Calculated properties

monoclinic HfO2 (P21/c), interstitial Ta, in its lowest form at each charge by DD-r2SCAN (remark: not checked against measurements) => relaxation volume (charge +1, Fermi level at the valence band top) 14.2 Å³, relaxation volume (charge +1, Fermi level at the conduction band bottom) 15.5 Å³, slope of the formation energy with tensile biaxial strain in the (001) plane (charge +1, Fermi level at the valence band top) -196 meV/%, slope of the formation energy with tensile strain under uniaxial stress along [100] (charge +1, Fermi level at the valence band top) -56 meV/%
zinc-blende carborundum, interstitial S (S(i)), minimum-energy geometry along the jump path by DFT-PBEsol (remark: depends on the cell's size; not checked against measurements) => relaxation volume (charge 0) 17.5 Å³
rhombohedral LaAlO3 (R-3c), Mg on Al's site next to a vacancy of O, in its lowest form at each charge by DFT-r2SCAN (remark: rough, as the host's stress is far from linear; not checked against measurements) => relaxation volume (charge -1, Fermi level at the valence band top) 4.8 Å³, relaxation volume (charge -1, Fermi level at the conduction band bottom) 5.7 Å³, slope of the formation energy with tensile biaxial strain in the (001) plane (charge -1, Fermi level at the valence band top) -89 meV/%, slope of the formation energy with tensile strain under uniaxial stress along [100] (charge -1, Fermi level at the valence band top, minimum over orientations) -77 meV/%, slope of the formation energy with tensile strain under uniaxial stress along [100] (charge -1, Fermi level at the valence band top, maximum over orientations) 8 meV/%
tetragonal hafnium(IV) silicate (HfSiO4) (I41/amd, No. 141), H-N pair (H(i)–N(O)), ground-state configuration in each charge state by DD-r2SCAN (remark: not checked against measurements) => relaxation volume (charge 0) 3.1 Å³, slope of the formation energy with tensile biaxial strain in the (001) plane (charge 0) -69 meV/%, slope of the formation energy with tensile strain under uniaxial stress along [100] (charge 0, minimum over orientations) -53 meV/%, slope of the formation energy with tensile strain under uniaxial stress along [100] (charge 0, maximum over orientations) -12 meV/%
zinc-blende ZnS, S-on-Zn antisite defect (S(Zn)), ground-state configuration in each charge state by DFT-HSE06 (remark: not checked against measurements) => relaxation volume (charge -1, Fermi level at the valence band top) 11.5 Å³, relaxation volume (charge -1, Fermi level at the conduction band bottom) 1.4 Å³, slope of the formation energy with tensile biaxial strain in the (001) plane (charge -1, Fermi level at the valence band top, minimum over orientations) -55 meV/%, slope of the formation energy with tensile biaxial strain in the (001) plane (charge -1, Fermi level at the valence band top, maximum over orientations) -39 meV/%, slope of the formation energy with tensile strain under uniaxial stress along [110] (charge -1, Fermi level at the valence band top, minimum over orientations) -49 meV/%, slope of the formation energy with tensile strain under uniaxial stress along [110] (charge -1, Fermi level at the valence band top, maximum over orientations) -8 meV/%
rock-salt magnesium monoxide, vacancy-Li pair (V(Mg)–Li(Mg)), minimum-energy geometry along the jump path by DFT-PBEsol (remark: the pair may not be bound; a rival form or path lies close; not checked against measurements) => relaxation volume (charge -3, Fermi level at the valence band top) 6.3 Å³, relaxation volume (charge -3, Fermi level at the conduction band bottom) -23.0 Å³
alpha-aluminum(III) oxide (R-3c, No. 167), Hf-Ga pair (Hf(Al)–Ga(Al)), ground-state configuration in each charge state by DD-r2SCAN (remark: not checked against measurements) => relaxation volume (charge +1, Fermi level at the valence band top) 13.0 Å³, relaxation volume (charge +1, Fermi level at the conduction band bottom) 21.0 Å³, slope of the formation energy with tensile biaxial strain in the (001) plane (charge +1, Fermi level at the valence band top) -310 meV/%, slope of the formation energy with tensile strain under uniaxial stress along [100] (charge +1, Fermi level at the valence band top) -109 meV/%
alpha-quartz silicon(IV) oxide (P3221, No. 154), Cu-S pair (Cu(i)–S(O)), ground-state configuration in each charge state by DFT-HSE06 (remark: not checked against measurements) => relaxation volume (charge +1, Fermi level at the valence band top) 29.0 Å³, relaxation volume (charge +1, Fermi level at the conduction band bottom) 45.8 Å³, slope of the formation energy with tensile biaxial strain in the (001) plane (charge +1, Fermi level at the valence band top) -113 meV/%, slope of the formation energy with tensile strain under uniaxial stress along [100] (charge +1, Fermi level at the valence band top, minimum over orientations) -58 meV/%, slope of the formation energy with tensile strain under uniaxial stress along [100] (charge +1, Fermi level at the valence band top, maximum over orientations) -49 meV/%
ordered Hf0.5Zr0.5O2 (Pc, No. 7), Ti-Sr pair (Ti(Hf)–Sr(Hf)), ordered alloy, lowest-energy configuration for each charge state by DFT-HSE06 (remark: the pair may not be bound; not checked against measurements) => relaxation volume (charge -4, Fermi level at the valence band top) 20.2 Å³, relaxation volume (charge -4, Fermi level at the conduction band bottom) 13.2 Å³
diamond-cubic Ge (Fd-3m), P on Ge's site next to a vacancy of Ge, in its lowest form at each charge by DD-r2SCAN (remark: the spin is unsure) => relaxation volume (charge -1, Fermi level at the valence band top) -19.6 Å³, relaxation volume (charge -1, Fermi level at the conduction band bottom) -27.3 Å³, slope of the formation energy with tensile biaxial strain in the (001) plane (charge -1, Fermi level at the valence band top) 117 meV/%, slope of the formation energy with tensile strain under uniaxial stress along [110] (charge -1, Fermi level at the valence band top, minimum over orientations) 17 meV/%, slope of the formation energy with tensile strain under uniaxial stress along [110] (charge -1, Fermi level at the valence band top, maximum over orientations) 98 meV/%
monoclinic gallium sesquioxide, Zn-S pair (Zn(Ga)–S(O)), ground-state configuration in each charge state by DD-r2SCAN (remark: not checked against measurements) => relaxation volume (charge -1, Fermi level at the valence band top) 13.1 Å³, relaxation volume (charge -1, Fermi level at the conduction band bottom) 6.0 Å³, slope of the formation energy with tensile biaxial strain in the (001) plane (charge -1, Fermi level at the valence band top) -188 meV/%, slope of the formation energy with tensile strain under uniaxial stress along [100] (charge -1, Fermi level at the valence band top) -20 meV/%
bcc wolfram, Mn-vacancy complex (V(W)–Mn(W)), minimum-energy geometry along the jump path by DFT-r2SCAN (remark: the same calculation in PBEsol missed its lab check) => relaxation volume -7.4 Å³
diamond cubic elemental silicon (Fd-3m, No. 227), Cr-In pair (Cr(i)–In(Si)), ground-state configuration in each charge state by DFT-r2SCAN => relaxation volume (charge 0) 17.8 Å³, slope of the formation energy with tensile biaxial strain in the (001) plane (charge 0) -136 meV/%, slope of the formation energy with tensile strain under uniaxial stress along [110] (charge 0, minimum over orientations) -74 meV/%, slope of the formation energy with tensile strain under uniaxial stress along [110] (charge 0, maximum over orientations) -54 meV/%
zinc-blende indium monophosphide (F-43m, No. 216), Os atom occupying an In lattice site (Os(In)), ground-state configuration in each charge state by DFT-r2SCAN => relaxation volume (charge +1, Fermi level at the valence band top) -14.7 Å³, relaxation volume (charge +1, Fermi level at the conduction band bottom) -1.0 Å³, slope of the formation energy with tensile biaxial strain in the (001) plane (charge +1, Fermi level at the valence band top) 57 meV/%, slope of the formation energy with tensile strain under uniaxial stress along [110] (charge +1, Fermi level at the valence band top) 28 meV/%
cubic yttrium sesquioxide, interstitial P (P(i)), minimum-energy geometry along the jump path by DFT-PBEsol (remark: a rival form or path lies close; not checked against measurements) => relaxation volume (charge -1, Fermi level at the valence band top) 15.8 Å³, relaxation volume (charge -1, Fermi level at the conduction band bottom) 11.7 Å³
monoclinic ZrO2 (P21/c), Ga on Zr's site next to Si on Zr's site, in its lowest form at each charge by DFT-HSE06 (remark: not checked against measurements) => relaxation volume (charge -1, Fermi level at the valence band top) -2.6 Å³, relaxation volume (charge -1, Fermi level at the conduction band bottom) -2.1 Å³, slope of the formation energy with tensile biaxial strain in the (001) plane (charge -1, Fermi level at the valence band top) 230 meV/%, slope of the formation energy with tensile strain under uniaxial stress along [100] (charge -1, Fermi level at the valence band top) 58 meV/%
Nb2N (P-31m), F migration by the interstitial mechanism, at the highest saddle for diffusion within the (001) plane, F next to 4 Nb and 2 N by DFT-r2SCAN (remark: rough, from a coarse k-mesh) => relaxation volume 7.9 Å³
cubic boron nitride (BN) (F-43m, No. 216), interstitial Pd (Pd(i)), minimum-energy geometry along the jump path by DFT-r2SCAN (remark: not checked against measurements) => relaxation volume (charge 0) 22.8 Å³
wurtzite aluminium nitride, vacancy-Ca pair (V(N)–Ca(Al)), ground-state configuration in each charge state by DD-r2SCAN (remark: not checked against measurements) => relaxation volume (charge +1, Fermi level at the valence band top) 11.1 Å³, relaxation volume (charge +1, Fermi level at the conduction band bottom) 18.1 Å³, slope of the formation energy with tensile biaxial strain in the (001) plane (charge +1, Fermi level at the valence band top) -206 meV/%, slope of the formation energy with tensile strain under uniaxial stress along [100] (charge +1, Fermi level at the valence band top, minimum over orientations) -85 meV/%, slope of the formation energy with tensile strain under uniaxial stress along [100] (charge +1, Fermi level at the valence band top, maximum over orientations) -50 meV/%
cubic columbium carbide (NbC) (Fm-3m, No. 225), Cl at a vacancy trap on the C sublattice, Cl coordination: 6 Nb + 12 C by DFT-r2SCAN (remark: rough, from a coarse k-mesh) => relaxation volume 12.3 Å³
quartz-type germanium(IV) oxide, interstitial Cu (Cu(i)), minimum-energy geometry along the jump path by DFT-PBEsol (remark: a rival form or path lies close; not checked against measurements) => relaxation volume (charge +2, Fermi level at the valence band top) 5.2 Å³, relaxation volume (charge +2, Fermi level at the conduction band bottom) 15.2 Å³
cubic Sc2O3 (Ia-3), N on O's site next to N on O's site, in its lowest form at each charge by DFT-r2SCAN (remark: not checked against measurements) => relaxation volume (charge +3, Fermi level at the valence band top) 11.7 Å³, relaxation volume (charge +3, Fermi level at the conduction band bottom) 15.7 Å³
tetragonal rutile tin(IV) oxide, Au atom occupying a Sn lattice site (Au(Sn)), ground-state configuration in each charge state by DFT-r2SCAN (remark: the spin is unsure; not checked against measurements) => relaxation volume (charge -1, Fermi level at the valence band top) 5.7 Å³, relaxation volume (charge -1, Fermi level at the conduction band bottom) -2.9 Å³
NiSi (Pnma), added P atom, having taken the site of one Si, which it pushed off by DFT-r2SCAN (remark: another form has nearly the same energy) => relaxation volume (192-site supercell) 18.3 Å³, distance from the defect atom to the nearest Ni atom 2.19 Å, Bader charge of the P defect atom -0.76 e